{"formula": "TiSTe", "case": "isolated sheet, at the lattice parameters of HfSTe", "xc": "r²SCAN", "remark": "doubtful", "work function [eV]": 5.39}
{"formula": "ScTiO3", "sg": "R-3c", "xc": "GGA-PBE", "net spin moment [Bohr magnetons per atom]": 0.20}